compound, symmetry, method, result
CaAu₂, "Imma, no. 74", r2SCAN, "electrons per atom (filled shells, Au 5d) 9.8; band centre from the Fermi level (filled shells, Au 5d) -4.52 eV"
La₂NiGe₂, "C2/m, no. 12", r2SCAN, states at the Fermi level per eV per atom of its element (La 5d) 0.83; states at the Fermi level per eV per atom of its element (La 4f) 0.088; states at the Fermi level per eV per atom of its element (Ni 3d) 0.62; states at the Fermi level per eV per atom of its element (Ge 4s) 0.018; states at the Fermi level per eV per atom of its element (Ge 4p) 0.36